Calculations on the [Bi(C2H5NO2)(OH)(H2O)3]2+ cation in aqueous media (distorted pentagonal pyramidal, singlet, ligand bound by 2 carboxyl O, protonated at amine N; ligand, in any protonation state: glycinate) with ωB97M-V/SMD//B3LYP-D4 with no outer waters yield a smallest Bi–O_carboxyl WBI of 0.21, a highest WBI among the bonds from Bi to the ligand's carboxyl O atoms of 0.26, a Wiberg bond order of the Bi–hydroxide bond of 0.74, a lowest Bi–O(H2O) WBI of 0.23 and a largest Bi–water Wiberg bond order of 0.24.